Computed values

An In substitutional on Bi in RbBi₂ [Fd-3m, no. 227] (1 in 16) was studied in PBEsol (remark: doubtful: the k-mesh, or the interpolation on it, may be too coarse), where its energy of substitution equals 0.60 eV.
A Cd substitutional on Hg (site 2 of 2) in Hg₂Zn₃Se₄Te [Cm, no. 8] (1 in 6) was studied in MACE-MPA-0 (machine-learned potential), where its energy of substitution equals -0.87 eV.
Within r2SCAN, an As substitutional on P (site 2 of 2) in B₂PSb [R3m, no. 160] (1 in 18) is found to have an energy of substitution of 0.36 eV.
Within PBEsol, Ga substituting for Mn in L12 MnPt3 [Pm-3m] (1 in 8) is found to have an energy of substitution of -0.46 eV.
A Cr substitutional on Cu in stannite Cu₂CdGeTe₄ (1 in 8) was studied in PBEsol, where its energy of substitution equals 1.16 eV.
Sr substituting for K (site 2 of 2) in K2PbHgCl6 [R3] (1 in 6) was studied in PBEsol, where its energy of substitution equals -1.54 eV.
An Ag substitutional on Mg in Mg₂Ni₃As [P6₃/mmc, no. 194] (1 in 12) was studied in r2SCAN+SOC (remark: doubtful: it includes the strain energy of another functional's geometry), where its energy of substitution equals 1.00 eV.
A K substitutional on Ba in BaMgAu [P-6m2, no. 187] (1 in 8) was studied in optB88-vdW (remark: doubtful: it includes the strain energy of another functional's geometry), where its energy of substitution equals 0.79 eV.
Within SevenNet-0 (machine-learned potential), a P substitutional on In in Bi2Te3-type In₂Te₃ [R-3m, no. 166] (1 in 14) (remark: doubtful: it includes the strain energy of another functional's geometry) is found to have an energy of substitution of 0.68 eV.
Within r2SCAN, an Al substitutional on In (8-fold site) in IrIn₃ [P4₂/mnm, no. 136] (1 in 24) is found to have an energy of substitution of -0.29 eV.
Within r2SCAN+rVV10, I substituting for Te in InGa3TeSe3 [P3m1] (1 in 4) (remark: doubtful: it includes the strain energy of another functional's geometry) is found to have an energy of substitution of 0.67 eV.
Within r2SCAN, a Zn substitutional on Ni in Ir₇Ni [Fm-3m, no. 225] (1 in 4) (remark: doubtful) is found to have an energy of substitution of -0.38 eV.
A Si substitutional on As in AlAs [P4₂/mnm, no. 136] (1 in 16) was studied in r2SCAN+D3(BJ) (remark: doubtful: it includes the strain energy of another functional's geometry), where its energy of substitution equals 2.50 eV.
Within TM, a Ca substitutional on Cd in chalcopyrite CdGeAs₂ (1 in 10) (remark: doubtful: it includes the strain energy of another functional's geometry) is found to have an energy of substitution of -1.24 eV.
Within r2SCAN, an Ag substitutional on Mg in BaCaMg [I4mm, no. 107] (1 in 9) is found to have an energy of substitution of -0.30 eV.
Within PET-MAD-S 1.6 (machine-learned potential), a Zn substitutional on Al in purple gold (AuAl₂) (1 in 16) is found to have an energy of substitution of 0.56 eV.
La substituting for Y in rock-salt YN [Fm-3m] (1 in 27) was studied in PET-OMat-S (machine-learned potential), where its energy of substitution equals 1.26 eV.
Within PET-OMat-S (machine-learned potential), As substituting for Te (site 2 of 2) in NbWSe3Te [P3m1] (1 in 6) (remark: doubtful: it includes the strain energy of another functional's geometry) is found to have an energy of substitution of 0.41 eV.
Zr substituting for Ca in CaYAu2Ga4 [Amm2] (1 in 4) was studied in OFR2 (remark: doubtful: it includes the strain energy of another functional's geometry), where its energy of substitution equals 0.69 eV.
A Hg substitutional on In (10-fold site) in Zn₂In₃ [P6₃/mmc, no. 194] (1 in 18) was studied in mBEEF (remark: doubtful: it includes the strain energy of another functional's geometry), where its energy of substitution equals 0.18 eV.
A Bi substitutional on Pb in PbRu₂TiO₆ [R3, no. 146] (1 in 4) was studied in r2SCAN, where its energy of substitution equals 0.34 eV.
An As substitutional on P in dittmarite-type KH₂CoPO₅ (1 in 4) was studied in r2SCAN (remark: doubtful), where its energy of substitution equals 4.03 eV.
Within HSE06, a Pb substitutional on Hf in HfTi₄NbN₆ [P4mm, no. 99] (1 in 4) is found to have an energy of substitution of 6.76 eV.
A Fe substitutional on Al in gamma TiAl (1 in 16) was studied in PBEsol, where its energy of substitution equals 0.57 eV.